We ran ωB97M-V/SMD//B3LYP-D4 on aqueous-phase Si–O bond scission in the SiO2 cluster model Si(OSiH3)(OH)2-OSiH3 by HF in the presence of HCl (associative reaction path, 1 M etchant as a preformed complex, 3 added explicit waters) (remark: this method missed its lab check; the change with temperature is unreliable) and found that its effective activation Gibbs energy at 80 °C (maximum rise above the lowest preceding minimum, reactants included) is 70.1 kJ/mol and its decadic logarithm of the Eyring–Polanyi rate per bond in s⁻¹ at 80 °C with the pre-formed etchant complex at 1 mol dm⁻³ is 2.5.

When the aqueous cleavage of the Al-O bond of Al(OH)2(H2O)-OSi(OH)3 (a cluster model of a silicate of Al) by two HF (pathway with the new ligand coordinating to the metal first, 3 additional explicit waters, preformed etchant complex at 1 mol/L) is calculated with ωB97M-V/SMD//B3LYP-D4 (remark: this method missed its lab check; the change with temperature is unreliable; the metal has fewer neighbors than in many solids, so may react far more easily than its film; the metal may hold too few waters; ωB97M-V's barriers on metals are below measured ones; forms with a further bridge, which can be much lower, were left out), the effective activation Gibbs energy at 80 °C (maximum rise above the lowest preceding minimum, reactants included) is 45.1 kJ/mol and the decadic logarithm of the Eyring–Polanyi rate per bond in s⁻¹ at 80 °C with the pre-formed etchant complex at 1 mol dm⁻³ is 6.2.

We ran ωB97M-V/SMD//B3LYP-D4 on the aqueous cleavage of the Si-O bond of Si(OSiH3)(OH)2-OSiH3 (a cluster model of SiO2) by H3PO4 (3 further explicit waters, etchant at 1 mol/L, associative path) (remark: this method missed its lab check; the change with temperature is unreliable) and found that its effective activation Gibbs energy at 80 °C (maximum rise above the lowest preceding minimum, reactants included) is 82.8 kJ/mol, its log₁₀(k_TST/s⁻¹) per bond (80 °C, [etchant] = 1 M) is 0.6, its effective activation Gibbs energy at 160 °C (maximum rise above the lowest preceding minimum, reactants included) is 102.1 kJ/mol and its log₁₀(k_TST/s⁻¹) per bond (160 °C, [etchant] = 1 M) is 0.6.

We ran ωB97M-V/SMD//B3LYP-D4 on the aqueous cleavage of the Hf-N bond of Hf(OH)3-NHHf(OH)3 (a cluster model of the oxidised surface of a nitride of Hf) by HF with H3O⁺ (3 further explicit waters, etchant at 1 mol/L, its parts already together, a path on which the metal first binds the new group) (remark: this method missed its lab check; the change with temperature is unreliable; rough, as its top isn't a saddle; the metal has fewer neighbors than in many solids, so may react far more easily than its film; the metal may hold too few waters; ωB97M-V's barriers on metals are below measured ones; forms with a further bridge, which can be much lower, were left out) and found that its effective activation Gibbs energy at 80 °C (maximum rise above the lowest preceding minimum, reactants included) is 68.9 kJ/mol and its decadic logarithm of the Eyring–Polanyi rate per bond in s⁻¹ at 80 °C with the pre-formed etchant complex at 1 mol dm⁻³ is 2.7.

When the aqueous cleavage of the Sn-O bond of Sn(OH)3-OSn(OH)2CH3 (a cluster model of a tin-oxo resist) by H2O2 (keeping its O-O bond) (with 3 extra explicit water molecules and 1 M etchant, route where the new group first attaches to the metal) is calculated with ωB97M-V/SMD//B3LYP-D4 (remark: this method missed its lab check; the change with temperature is unreliable; rough, as its top isn't a saddle; the metal has fewer neighbors than in many solids, so may react far more easily than its film; the metal may hold too few waters; ωB97M-V's barriers on metals are below measured ones; forms with a further bridge, which can be much lower, were left out), the effective activation Gibbs energy at 80 °C (maximum rise above the lowest preceding minimum, reactants included) is 56.5 kJ/mol and the log₁₀(k_TST/s⁻¹) per bond (80 °C, [etchant] = 1 M) is 4.5.

When the aqueous cleavage of the Ge-H bond of GeH(GeH3)2-H (a cluster model of germanium) by F⁻ (6 further explicit waters, etchant at 1 mol/L, direct path with no adduct) is calculated with ωB97M-V/SMD//B3LYP-D4 (remark: this method missed its lab check; the change with temperature is unreliable; ωB97M-V's barriers for Ge and SiGe are far above those from measured etch rates), the effective activation Gibbs energy at 80 °C (maximum rise above the lowest preceding minimum, reactants included) is 169.7 kJ/mol and the log₁₀(k_TST/s⁻¹) per bond (80 °C, [etchant] = 1 M) is -12.2.

We ran ωB97M-V/SMD//B3LYP-D4 on the aqueous cleavage of the Si-Si bond of Si(SiH3)F2-SiH3 (a cluster model of silicon) by F⁻ (3 further explicit waters, etchant at 1 mol/L, associative path) (remark: this method missed its lab check; the change with temperature is unreliable) and found that its effective activation Gibbs energy at 80 °C (maximum rise above the lowest preceding minimum, reactants included) is 57.5 kJ/mol and its log₁₀(k_TST/s⁻¹) per bond (80 °C, [etchant] = 1 M) is 4.4.

When the aqueous cleavage of the Si-O bond of Si(CH3)2(OH)-OSi(OH)3 (a cluster model of a low-k organosilicate) by HF (3 further explicit waters, etchant at 1 mol/L, associative path) is calculated with ωB97M-V/SMD//B3LYP-D4 (remark: this method missed its lab check; the change with temperature is unreliable), the effective activation Gibbs energy at 80 °C (maximum rise above the lowest preceding minimum, reactants included) is 96.0 kJ/mol and the log₁₀(k_TST/s⁻¹) per bond (80 °C, [etchant] = 1 M) is -1.3.